DFT results

BaPdInGa in #160 was studied in r2SCAN meta-GGA, where its mean atoms-in-molecules (AIM) charge on Ba equals 1.21 e, its mean atoms-in-molecules (AIM) charge on Pd equals -0.94 e, its mean atoms-in-molecules (AIM) charge on In equals -0.16 e and its mean atoms-in-molecules (AIM) charge on Ga equals -0.11 e.
Ni6GeAs in #123 was studied in r2SCAN meta-GGA, where its mean atoms-in-molecules (AIM) charge on Ni equals -0.01 e, its mean atoms-in-molecules (AIM) charge on Ge equals 0.21 e and its mean atoms-in-molecules (AIM) charge on As equals -0.16 e.
WMo2Te4S2 in #156 was studied in r2SCAN+rVV10, where its mean atoms-in-molecules (AIM) charge on W equals 1.51 e, its mean atoms-in-molecules (AIM) charge on Mo equals 0.63 e, its mean atoms-in-molecules (AIM) charge on Te equals -0.30 e and its mean atoms-in-molecules (AIM) charge on S equals -0.78 e.
FeIr8 in #139 was studied in r2SCAN meta-GGA, where its mean atoms-in-molecules (AIM) charge on Fe equals 0.84 e and its mean atoms-in-molecules (AIM) charge on Ir equals -0.11 e.
Within r2SCAN+rVV10, Rb2KNaBr4 in #10 is found to have a mean atoms-in-molecules (AIM) charge on Rb of 0.83 e, a mean atoms-in-molecules (AIM) charge on K of 0.83 e, a mean atoms-in-molecules (AIM) charge on Na of 0.89 e and a mean atoms-in-molecules (AIM) charge on Br of -0.85 e.
RbGeBr3 in #33 was studied in r2SCAN+rVV10, where its mean atoms-in-molecules (AIM) charge on Rb equals 0.86 e, its mean atoms-in-molecules (AIM) charge on Ge equals 0.97 e and its mean atoms-in-molecules (AIM) charge on Br equals -0.61 e.
Within r2SCAN meta-GGA, CeOS in #129 is found to have a mean atoms-in-molecules (AIM) charge on Ce of 2.20 e, a mean atoms-in-molecules (AIM) charge on O of -1.20 e and a mean atoms-in-molecules (AIM) charge on S of -1.00 e.
AgInSnBr6 in P42nm was studied in r2SCAN+rVV10, where its mean atoms-in-molecules (AIM) charge on Ag equals 0.56 e, its mean atoms-in-molecules (AIM) charge on In equals 1.51 e, its mean atoms-in-molecules (AIM) charge on Sn equals 1.22 e and its mean atoms-in-molecules (AIM) charge on Br equals -0.55 e.